Relaxed structures from a DFT study of interstitial Li at the Ga core of the 30° Shockley partial in GaP (F-43m)

They can include metastable forms and reference structures, such as a clean host or a free molecule. Learned potentials proposed many of the starting structures, and made any amorphous part.

The defect in the perfect supercell (Ga288LiP288), relaxed in r2SCAN:
577
Lattice="20.0321 -18.8864 0 20.0321 18.8864 0 0 0 15.4207" pbc="T T T"
Ga 22.258 -15.737 0
P 22.257 -13.377 0
Ga 17.805 -12.589 -0.001
Ga 24.482 -12.59 0.002
P 17.805 -10.229 0
P 24.483 -10.229 0.001
Ga 13.355 -9.442 -0.002
Ga 20.029 -9.441 0.002
Ga 26.706 -9.44 0.003
P 13.355 -7.081 -0.001
P 20.032 -7.081 0.001
P 26.708 -7.081 0.001
Ga 15.581 -6.295 0
Ga 22.256 -6.293 0.001
Ga 28.929 -6.289 0.005
P 8.904 -3.933 -0.001
P 15.581 -3.934 0
P 22.258 -3.933 0
Ga 11.13 -3.148 0
Ga 17.807 -3.149 0
Ga 24.481 -3.145 0
Ga 31.159 -3.144 -0.001
P 4.453 -0.785 -0.001
P 11.13 -0.787 0
P 17.808 -0.788 -0.001
P 24.483 -0.785 -0.002
Ga 6.678 0 0
Ga 13.356 -0.002 0
Ga 20.033 -0.001 -0.001
P 6.678 2.361 0
P 13.356 2.361 0.001
Ga 8.903 3.146 0.001
Ga 15.585 3.137 0.003
P 8.903 5.508 0.002
P 15.589 5.498 0.007
Ga 11.127 6.292 0.003
Ga 17.814 6.292 -0.001
P 11.128 8.655 -0.001
P 17.82 8.654 0.004
Ga 20.045 9.445 -0.001
Ga 13.347 9.45 0.021
Ga 15.584 12.596 -0.001
Ga 18.92 -15.736 1.926
P 18.919 -13.376 1.927
P 25.596 -13.377 1.928
Ga 14.467 -12.589 1.925
Ga 21.144 -12.589 1.927
P 14.467 -10.229 1.926
P 21.145 -10.229 1.928
P 27.821 -10.23 1.929
Ga 10.017 -9.441 1.925
Ga 16.692 -9.442 1.927
Ga 23.369 -9.441 1.928
Ga 30.042 -9.44 1.927
P 10.017 -7.081 1.926
P 16.694 -7.081 1.928
P 23.37 -7.081 1.928
P 30.048 -7.081 1.926
Ga 12.243 -6.295 1.927
Ga 18.919 -6.294 1.928
Ga 25.592 -6.292 1.927
Ga 32.271 -6.288 1.925
P 5.566 -3.933 1.925
P 12.243 -3.934 1.927
P 18.919 -3.934 1.928
P 25.596 -3.933 1.927
P 32.275 -3.93 1.924
Ga 7.792 -3.147 1.926
Ga 14.468 -3.148 1.928
Ga 21.144 -3.146 1.928
Ga 27.819 -3.142 1.925
Ga 34.501 -3.143 1.924
P 1.114 -0.785 1.925
P 7.791 -0.786 1.927
P 14.469 -0.787 1.928
P 21.146 -0.786 1.927
P 27.822 -0.784 1.925
P 34.501 -0.784 1.924
Ga 3.34 0.001 1.926
Ga 10.017 -0.001 1.928
Ga 16.696 -0.006 1.928
Ga 23.37 0.002 1.926
Ga 30.047 0.003 1.924
Ga 36.727 0.004 1.924
P 3.339 2.362 1.927
P 10.017 2.361 1.928
P 16.699 2.354 1.928
P 23.372 2.362 1.925
P 30.048 2.363 1.924
P 36.726 2.363 1.925
Ga 5.564 3.148 1.928
Ga 12.243 3.144 1.928
Ga 18.923 3.145 1.927
Ga 25.597 3.15 1.925
Ga 32.274 3.151 1.924
P 12.243 5.507 1.928
P 18.925 5.507 1.926
P 25.598 5.51 1.924
P 32.274 5.511 1.925
Ga 7.788 6.295 1.929
Ga 14.468 6.289 1.927
Ga 21.151 6.295 1.925
Ga 27.823 6.299 1.924
P 14.476 8.653 1.926
P 21.155 8.656 1.924
P 27.823 8.659 1.924
Ga 16.701 9.448 1.925
Ga 23.379 9.445 1.924
P 16.697 11.807 1.924
P 23.373 11.806 1.924
Ga 18.924 12.594 1.924
Ga 25.599 12.593 1.925
P 18.921 14.954 1.924
Ga 21.148 15.741 1.924
Ga 28.929 -6.289 3.848
Ga 31.159 -3.143 3.849
Ga 28.934 3.153 3.85
P 15.589 5.499 3.848
P 17.821 8.655 3.845
Ga 20.045 9.445 3.849
Ga 13.347 9.451 3.831
Ga 15.585 12.597 3.849
P 20.033 -16.524 3.853
Ga 22.258 -15.737 3.854
P 15.58 -13.376 3.853
P 22.258 -13.377 3.855
Ga 17.806 -12.589 3.854
Ga 24.482 -12.59 3.855
P 11.129 -10.228 3.853
P 17.805 -10.229 3.854
P 24.483 -10.229 3.856
Ga 13.355 -9.441 3.853
Ga 20.029 -9.441 3.854
Ga 26.707 -9.44 3.854
P 13.355 -7.081 3.854
P 20.032 -7.081 3.856
P 26.708 -7.08 3.855
Ga 8.905 -6.294 3.853
Ga 15.581 -6.295 3.855
Ga 22.256 -6.293 3.855
P 8.904 -3.933 3.854
P 15.581 -3.934 3.855
P 22.258 -3.933 3.855
P 28.935 -3.931 3.852
P 35.615 -3.931 3.851
Ga 4.454 -3.146 3.853
Ga 11.13 -3.148 3.855
Ga 17.807 -3.149 3.856
Ga 24.482 -3.145 3.853
P 4.453 -0.785 3.854
P 11.13 -0.787 3.855
P 17.808 -0.788 3.857
P 24.483 -0.785 3.853
P 31.161 -0.784 3.852
P 37.84 -0.784 3.852
Ga 0.002 0.002 3.852
Ga 6.679 0 3.854
Ga 13.356 -0.002 3.856
Ga 20.033 0 3.855
Ga 26.708 0.003 3.852
Ga 33.387 0.004 3.85
P 6.678 2.362 3.855
P 13.356 2.361 3.856
P 20.035 2.361 3.855
P 26.71 2.363 3.852
P 33.387 2.364 3.852
Ga 8.903 3.146 3.855
Ga 15.585 3.138 3.853
Ga 22.26 3.148 3.853
Ga 35.613 3.15 3.852
P 8.903 5.508 3.856
P 22.261 5.509 3.853
P 28.935 5.512 3.851
Ga 11.128 6.293 3.853
Ga 17.814 6.292 3.853
Ga 24.486 6.297 3.852
Ga 31.161 6.298 3.852
P 11.129 8.656 3.855
P 24.487 8.658 3.853
Ga 26.712 9.445 3.853
P 13.357 11.808 3.853
P 20.035 11.806 3.851
P 26.711 11.806 3.852
Ga 22.262 12.594 3.852
P 22.26 14.954 3.852
Ga 17.81 15.743 3.851
P 14.51 8.63 5.718
Ga 18.92 -15.737 5.78
P 18.919 -13.376 5.781
P 25.596 -13.377 5.783
Ga 14.468 -12.588 5.78
Ga 21.143 -12.59 5.782
P 14.468 -10.228 5.781
P 21.141 -10.229 5.782
P 27.824 -10.23 5.783
Ga 10.017 -9.442 5.78
Ga 16.693 -9.442 5.782
Ga 23.362 -9.441 5.778
Ga 30.043 -9.434 5.776
P 10.017 -7.081 5.781
P 16.694 -7.081 5.783
P 23.37 -7.081 5.783
P 30.045 -7.078 5.777
Ga 12.243 -6.295 5.782
Ga 18.919 -6.295 5.783
Ga 25.593 -6.29 5.78
Ga 32.266 -6.291 5.774
P 5.566 -3.933 5.78
P 12.243 -3.934 5.782
P 18.92 -3.934 5.784
P 25.595 -3.932 5.782
P 32.276 -3.932 5.778
Ga 7.792 -3.147 5.781
Ga 14.469 -3.149 5.783
Ga 21.145 -3.147 5.783
Ga 27.818 -3.144 5.778
Ga 34.502 -3.141 5.776
P 1.114 -0.785 5.78
P 7.791 -0.786 5.782
P 14.469 -0.787 5.783
P 21.146 -0.786 5.782
P 27.822 -0.784 5.78
P 34.501 -0.783 5.778
Ga 3.341 0.001 5.781
Ga 10.017 -0.002 5.783
Ga 16.695 -0.002 5.784
Ga 23.371 0.002 5.781
Ga 30.044 0.01 5.774
Ga 36.728 0.004 5.779
P 3.339 2.362 5.782
P 10.017 2.361 5.783
P 16.696 2.36 5.784
P 23.372 2.362 5.781
P 30.047 2.368 5.777
P 36.726 2.363 5.78
Ga 5.565 3.147 5.782
Ga 12.242 3.143 5.784
Ga 18.922 3.146 5.782
Ga 25.597 3.15 5.779
Ga 32.274 3.152 5.778
P 12.241 5.509 5.783
P 18.923 5.508 5.781
P 25.598 5.51 5.779
P 32.274 5.512 5.779
Ga 7.788 6.293 5.781
Ga 14.475 6.263 5.775
Ga 21.15 6.296 5.78
Ga 27.823 6.298 5.779
P 21.148 8.657 5.78
P 27.824 8.659 5.78
Ga 23.375 9.445 5.78
Ga 16.729 9.451 5.772
P 16.695 11.808 5.779
P 23.373 11.806 5.779
Ga 18.926 12.596 5.779
Ga 25.599 12.592 5.78
P 18.922 14.955 5.778
Ga 21.149 15.741 5.779
Ga 13.422 9.398 7.598
P 20.032 -16.524 7.708
Ga 22.257 -15.739 7.709
P 15.581 -13.375 7.708
P 22.256 -13.378 7.71
Ga 17.806 -12.589 7.709
Ga 24.48 -12.593 7.708
P 11.13 -10.228 7.708
P 17.805 -10.228 7.71
P 24.47 -10.231 7.708
Ga 13.355 -9.442 7.709
Ga 20.03 -9.441 7.71
Ga 26.685 -9.436 7.688
P 13.355 -7.081 7.71
P 20.032 -7.081 7.711
P 26.709 -7.078 7.712
Ga 8.905 -6.294 7.708
Ga 15.581 -6.295 7.71
Ga 22.256 -6.293 7.71
Ga 28.933 -6.291 7.699
P 8.904 -3.933 7.709
P 15.582 -3.934 7.711
P 22.258 -3.933 7.71
P 28.933 -3.933 7.709
P 35.614 -3.933 7.704
Ga 4.454 -3.146 7.708
Ga 11.13 -3.148 7.71
Ga 17.807 -3.148 7.711
Ga 24.481 -3.144 7.709
Ga 31.147 -3.124 7.684
P 4.453 -0.785 7.709
P 11.13 -0.787 7.711
P 17.808 -0.787 7.711
P 24.484 -0.785 7.709
P 31.159 -0.771 7.702
P 37.839 -0.785 7.707
Ga 0.002 0.002 7.707
Ga 6.679 0 7.71
Ga 13.357 -0.003 7.71
Ga 20.034 0 7.71
Ga 26.708 0.004 7.707
Ga 33.389 0.008 7.703
P 6.678 2.362 7.71
P 13.357 2.36 7.71
P 20.034 2.361 7.709
P 26.71 2.363 7.707
P 33.387 2.366 7.706
Ga 8.905 3.144 7.71
Ga 15.583 3.143 7.712
Ga 22.26 3.148 7.708
Ga 28.934 3.152 7.706
Ga 35.614 3.152 7.707
P 8.904 5.51 7.709
P 15.585 5.509 7.712
P 22.26 5.509 7.708
P 28.936 5.512 7.707
Ga 11.132 6.286 7.715
Ga 17.814 6.293 7.708
Ga 24.486 6.297 7.707
Ga 31.161 6.298 7.707
P 11.134 8.663 7.717
P 17.81 8.655 7.71
P 24.486 8.658 7.707
Ga 20.04 9.445 7.708
Ga 26.712 9.445 7.707
P 13.352 11.801 7.714
P 20.036 11.806 7.706
P 26.711 11.806 7.708
Ga 15.592 12.594 7.711
Ga 22.263 12.593 7.706
P 22.26 14.954 7.707
Ga 17.812 15.742 7.705
Ga 18.921 -15.735 9.636
P 18.919 -13.375 9.637
P 25.586 -13.385 9.639
Ga 14.468 -12.588 9.636
Ga 21.144 -12.589 9.638
P 27.745 -10.256 9.64
P 14.468 -10.228 9.636
P 21.142 -10.229 9.639
Ga 29.916 -9.488 9.638
Ga 10.017 -9.442 9.635
Ga 16.693 -9.442 9.637
Ga 23.364 -9.44 9.639
P 10.017 -7.081 9.636
P 16.694 -7.081 9.638
P 23.369 -7.08 9.639
P 30.055 -7.086 9.637
Ga 12.243 -6.295 9.637
Ga 18.919 -6.295 9.638
Ga 25.591 -6.291 9.638
Ga 32.273 -6.154 9.635
P 5.566 -3.933 9.636
P 12.243 -3.934 9.638
P 18.92 -3.934 9.638
P 25.595 -3.932 9.637
P 32.274 -3.85 9.634
Ga 7.792 -3.148 9.637
Ga 14.469 -3.149 9.638
Ga 21.144 -3.147 9.638
Ga 27.817 -3.141 9.636
Ga 34.527 -3.124 9.634
P 1.113 -0.786 9.636
P 7.791 -0.786 9.637
P 14.469 -0.787 9.638
P 21.146 -0.786 9.637
P 27.821 -0.784 9.635
P 34.504 -0.772 9.634
Ga 3.339 -0.001 9.636
Ga 10.017 -0.003 9.638
Ga 16.695 -0.003 9.638
Ga 23.371 0.002 9.636
Ga 30.044 0.008 9.634
Ga 36.732 0.009 9.634
P 3.336 2.359 9.637
P 10.017 2.36 9.639
P 16.697 2.359 9.638
P 23.372 2.362 9.636
P 30.048 2.366 9.634
P 36.727 2.367 9.635
Ga 5.561 3.14 9.638
Ga 12.243 3.137 9.639
Ga 18.923 3.146 9.637
Ga 25.597 3.15 9.635
Ga 32.274 3.152 9.634
P 12.243 5.503 9.639
P 18.923 5.508 9.636
P 25.598 5.51 9.635
P 32.274 5.511 9.635
Ga 7.78 6.264 9.639
Ga 14.465 6.286 9.638
Ga 21.15 6.296 9.635
Ga 27.823 6.298 9.634
P 14.462 8.662 9.636
P 21.149 8.657 9.634
P 27.824 8.659 9.635
Ga 23.376 9.445 9.634
Ga 16.704 9.452 9.635
Li 12.24 10.233 9.637
P 16.701 11.807 9.634
P 23.373 11.806 9.634
Ga 18.931 12.596 9.634
Ga 25.599 12.592 9.635
P 18.921 14.954 9.634
Ga 21.149 15.741 9.635
P 20.032 -16.525 11.564
Ga 22.257 -15.739 11.566
P 15.581 -13.375 11.564
P 22.255 -13.378 11.566
Ga 17.806 -12.589 11.565
Ga 24.479 -12.593 11.569
P 11.13 -10.228 11.563
P 17.805 -10.228 11.565
P 24.47 -10.231 11.571
Ga 13.355 -9.442 11.564
Ga 20.03 -9.441 11.566
Ga 26.684 -9.436 11.59
P 13.356 -7.081 11.565
P 20.032 -7.081 11.566
P 26.708 -7.079 11.565
Ga 8.905 -6.294 11.564
Ga 15.581 -6.295 11.565
Ga 22.256 -6.293 11.567
Ga 28.932 -6.292 11.575
P 8.904 -3.933 11.564
P 15.581 -3.934 11.566
P 22.258 -3.933 11.566
P 28.933 -3.933 11.562
P 35.613 -3.933 11.564
Ga 4.454 -3.146 11.563
Ga 11.13 -3.148 11.565
Ga 17.807 -3.148 11.566
Ga 24.481 -3.144 11.565
Ga 31.147 -3.124 11.585
P 4.453 -0.785 11.564
P 11.13 -0.787 11.566
P 17.808 -0.787 11.566
P 24.484 -0.785 11.564
P 31.159 -0.771 11.566
P 37.839 -0.785 11.562
Ga 0.002 0.001 11.563
Ga 6.679 0 11.565
Ga 13.356 -0.003 11.566
Ga 20.033 0 11.565
Ga 26.708 0.003 11.564
Ga 33.388 0.007 11.565
P 6.678 2.362 11.566
P 13.357 2.36 11.567
P 20.034 2.361 11.564
P 26.71 2.363 11.562
P 33.387 2.366 11.563
Ga 8.905 3.144 11.567
Ga 15.583 3.142 11.564
Ga 22.26 3.148 11.563
Ga 28.934 3.152 11.562
Ga 35.614 3.152 11.563
P 8.904 5.51 11.569
P 15.585 5.508 11.563
P 22.26 5.509 11.563
P 28.936 5.512 11.562
Ga 11.132 6.286 11.562
Ga 17.813 6.292 11.564
Ga 24.486 6.297 11.562
Ga 31.161 6.298 11.563
P 11.133 8.662 11.559
P 17.81 8.655 11.56
P 24.486 8.658 11.562
Ga 20.039 9.445 11.56
Ga 26.712 9.445 11.562
P 13.352 11.8 11.556
P 20.035 11.805 11.562
P 26.711 11.806 11.563
Ga 15.592 12.594 11.558
Ga 22.263 12.593 11.562
P 22.26 14.953 11.563
Ga 17.812 15.741 11.562
Ga 13.421 9.397 11.675
Ga 18.919 -15.737 13.492
P 18.918 -13.377 13.492
P 25.596 -13.378 13.495
Ga 14.468 -12.588 13.491
Ga 21.143 -12.59 13.494
P 14.468 -10.228 13.492
P 21.14 -10.229 13.495
P 27.823 -10.231 13.495
Ga 10.017 -9.441 13.49
Ga 16.693 -9.442 13.493
Ga 23.362 -9.441 13.499
Ga 30.043 -9.434 13.499
P 10.017 -7.081 13.491
P 16.694 -7.081 13.493
P 23.37 -7.081 13.494
P 30.045 -7.079 13.497
Ga 12.243 -6.295 13.492
Ga 18.919 -6.295 13.494
Ga 25.593 -6.291 13.496
Ga 32.265 -6.292 13.497
P 5.566 -3.933 13.491
P 12.243 -3.934 13.493
P 18.92 -3.934 13.493
P 25.595 -3.932 13.492
P 32.276 -3.933 13.491
Ga 7.792 -3.148 13.492
Ga 14.469 -3.149 13.493
Ga 21.144 -3.147 13.493
Ga 27.818 -3.144 13.493
Ga 34.502 -3.142 13.492
P 1.114 -0.785 13.491
P 7.791 -0.786 13.493
P 14.469 -0.787 13.494
P 21.146 -0.786 13.492
P 27.822 -0.785 13.49
P 34.5 -0.784 13.49
Ga 3.34 0.001 13.492
Ga 10.017 -0.002 13.493
Ga 16.695 -0.002 13.493
Ga 23.371 0.002 13.492
Ga 30.044 0.01 13.495
Ga 36.727 0.003 13.49
P 3.339 2.362 13.493
P 10.017 2.36 13.495
P 16.696 2.36 13.492
P 23.372 2.362 13.491
P 30.047 2.368 13.491
P 36.726 2.363 13.491
Ga 5.564 3.147 13.494
Ga 12.242 3.143 13.493
Ga 18.922 3.146 13.492
Ga 25.597 3.15 13.49
Ga 32.274 3.152 13.491
P 12.241 5.509 13.494
P 18.923 5.508 13.491
P 25.598 5.51 13.49
P 32.274 5.512 13.49
Ga 7.787 6.293 13.497
Ga 14.475 6.262 13.5
Ga 21.149 6.296 13.49
Ga 27.823 6.298 13.49
P 21.148 8.657 13.489
P 27.824 8.658 13.49
Ga 23.375 9.445 13.489
Ga 16.728 9.45 13.498
P 16.694 11.807 13.49
P 23.373 11.805 13.49
Ga 18.925 12.595 13.489
Ga 25.599 12.592 13.49
P 18.921 14.954 13.49
Ga 21.149 15.741 13.49
P 14.509 8.628 13.555
P 20.033 -16.524 15.419
P 15.58 -13.376 15.419
P 11.129 -10.228 15.418
Ga 8.905 -6.294 15.419
P 28.934 -3.931 15.419
P 35.614 -3.932 15.417
Ga 4.454 -3.146 15.419
P 31.161 -0.784 15.417
P 37.839 -0.784 15.418
Ga 0.002 0.002 15.418
Ga 26.708 0.003 15.418
Ga 33.387 0.004 15.418
P 20.034 2.361 15.419
P 26.71 2.363 15.418
P 33.387 2.363 15.417
Ga 22.26 3.148 15.418
Ga 28.934 3.153 15.419
Ga 35.613 3.15 15.418
P 22.261 5.509 15.417
P 28.935 5.512 15.418
Ga 24.486 6.297 15.417
Ga 31.161 6.298 15.418
P 24.487 8.658 15.416
Ga 26.712 9.445 15.417
P 13.357 11.808 15.418
P 20.034 11.806 15.417
P 26.711 11.806 15.418
Ga 22.261 12.593 15.417
P 22.26 14.954 15.418
Ga 17.809 15.742 15.418
